Q: What does PBEsol give for a neutral Ge vacancy (site 2 of 5) in Ge5 Si7 (R3) (24-atom supercell) (remark: doubtful: the moment doesn't fit the electron count, so bands are partly filled on this k-mesh)?
A: The net spin magnetization integrated over the cell is 0.680 μ_B and the largest atomic spin magnetic moment is 0.071 μ_B.

Task: estimate the SCAN result for N-site C (site 2 of 2) in β-Si3N4 (P63/m) (substituted fraction x = 1/16).
Answer: net spin magnetization integrated over the cell 1 μ_B and largest atomic spin magnetic moment 0.394 μ_B

Q: What does rSCAN give for the neutral O self-interstitial in Fe2 O9 Se3 (P63/m) (28-atom supercell) (remark: not the ground state)?
A: The net spin magnetization integrated over the cell is 20 μ_B and the largest atomic spin magnetic moment is 4.108 μ_B.

Task: estimate the r2SCAN result for O-site Cl in tetragonal scheelite BiVO4 (doped with 12.5% chlorine).
Answer: net spin magnetization integrated over the cell 1 μ_B

Task: estimate the TASK result for Br substituting for S (site 1 of 4) in Hf3ZrS8 (C2/m) (12.5% Br) (remark: doubtful).
Answer: net spin magnetization integrated over the cell 0.485 μ_B and largest atomic spin magnetic moment 0.161 μ_B

Q: What does PBE give for a neutral Zn vacancy (site 5 of 6) in S5 Se1 Zn6 (P3m1) (36-atom supercell) (remark: doubtful: the moment doesn't fit the electron count, so bands are partly filled on this k-mesh)?
A: The net spin magnetization integrated over the cell is 0.538 μ_B and the largest atomic spin magnetic moment is 0.072 μ_B.

Q: What does PBE give for a neutral In vacancy (site 1 of 3) in Al1 Ga2 In3 N6 (P3m1) (36-atom supercell)?
A: The net spin magnetization integrated over the cell is 2.994 μ_B and the largest atomic spin magnetic moment is 0.548 μ_B.

Task: estimate the PBE+rVV10L result for F substituting for O in stishovite (SiO2) (P42/mnm) (under -3.6% of biaxial strain in the (001) plane, 1 in 16) (remark: doubtful).
Answer: net spin magnetization integrated over the cell 0.001 μ_B and largest atomic spin magnetic moment 0.000 μ_B

Task: estimate the PBE result for O-site N (site 7 of 8) in O4 Si1 Sn1 (P21) (substituted fraction x = 1/16).
Answer: net spin magnetization integrated over the cell 1 μ_B and largest atomic spin magnetic moment 0.545 μ_B

Q: What does AM05 give for Ni-site Cr in Ruddlesden–Popper K2NiF4 (substituted fraction x = 1/4) (remark: doubtful: the moment doesn't fit the electron count, so bands are partly filled on this k-mesh)?
A: The net spin magnetization integrated over the cell is 1.839 μ_B and the largest atomic spin magnetic moment is 2.980 μ_B.

Q: What does SCC-DFTB+LJ (tight binding) give for neutral interstitial H in graphite (C) (P63/mmc) (36-atom supercell) (remark: doubtful: the moment doesn't fit the electron count, so bands are partly filled on this k-mesh)?
A: The net spin magnetization integrated over the cell is 0.503 μ_B and the largest atomic spin magnetic moment is 0.075 μ_B.

Q: What does PBEsol give for a neutral Si vacancy in C1 N4 Si2 (Aea2) (28-atom supercell)?
A: The net spin magnetization integrated over the cell is 4 μ_B and the largest atomic spin magnetic moment is 0.318 μ_B.

Q: What does HSE06 give for In-site Pb (next to 1 As and 3 P) in Al2 As3 In3 P2 (Cm) (substituted fraction x = 1/9) (remark: doubtful)?
A: The net spin magnetization integrated over the cell is 0.500 μ_B and the largest atomic spin magnetic moment is 0.056 μ_B.

Q: What does r2SCAN+D4 give for a neutral K vacancy in As2 K1 Mg2 Na1 (P4mm) (24-atom supercell) (remark: doubtful)?
A: The net spin magnetization integrated over the cell is 0.316 μ_B and the largest atomic spin magnetic moment is 0.032 μ_B.

Q: What does LDA give for Se-site Br in Mo2 Se1 Te3 (P3m1) (substituted fraction x = 1/4) (remark: doubtful)?
A: The net spin magnetization integrated over the cell is 0.001 μ_B and the largest atomic spin magnetic moment is 0.000 μ_B.

Task: estimate the LDA result for V substituting for W (site 1 of 3) in W3MoO12 (P4) (1 in 6) (remark: doubtful: the moment doesn't fit the electron count, so bands are partly filled on this k-mesh).
Answer: net spin magnetization integrated over the cell 0.564 μ_B and largest atomic spin magnetic moment 0.075 μ_B

Task: estimate the r2SCAN result for Cl-site S in Ba1 Cl1 P1 (Cc) (25% S-doped, at a (001) biaxial strain of -3% (ordered structure's axes)) (remark: doubtful: the moment doesn't fit the electron count, so bands are partly filled on this k-mesh).
Answer: net spin magnetization integrated over the cell 0.557 μ_B and largest atomic spin magnetic moment 0.123 μ_B

Task: estimate the PBE result for Sn-site Ga (site 1 of 2) in Ge1 N4 Si1 Sn1 (Pm) (substituted fraction x = 1/4) (remark: doubtful).
Answer: net spin magnetization integrated over the cell 0.217 μ_B and largest atomic spin magnetic moment 0.122 μ_B

Task: estimate the HSE06 result for N-site C (next to 2 In and 4 Sc) in In1 N2 Sc1 (P4/mmm) (substituted fraction x = 1/16) (remark: doubtful).
Answer: net spin magnetization integrated over the cell 0.498 μ_B and largest atomic spin magnetic moment 0.171 μ_B

Task: estimate the r2SCAN result for a neutral Al vacancy in Al4 As3 P1 (P-43m) (32-atom supercell).
Answer: net spin magnetization integrated over the cell 3.001 μ_B and largest atomic spin magnetic moment 0.314 μ_B

Task: estimate the LDA result for Cr-site Pb in Cd1 Cr2 Se4 (I41/amd) (substituted fraction x = 1/8).
Answer: net spin magnetization integrated over the cell 20 μ_B and largest atomic spin magnetic moment 3.377 μ_B

Task: estimate the r2SCAN result for P substituting for O (site 2 of 3) in MoO3-II (P21/m) (1 in 24) (remark: doubtful: the moment doesn't fit the electron count, so bands are partly filled on this k-mesh).
Answer: net spin magnetization integrated over the cell 0.778 μ_B and largest atomic spin magnetic moment 0.074 μ_B

Task: estimate the PBE result for a neutral Al vacancy (site 1 of 3) in Al3 In1 O6 (R3) (40-atom supercell).
Answer: net spin magnetization integrated over the cell 3 μ_B and largest atomic spin magnetic moment 0.308 μ_B

Task: estimate the RPBE result for Ni-site Pt (next to 8 Ni and 4 Si) in Ga1 Ni6 Si1 (P4/mmm) (doped with 8.33% platinum).
Answer: net spin magnetization integrated over the cell 1.943 μ_B and largest atomic spin magnetic moment 0.184 μ_B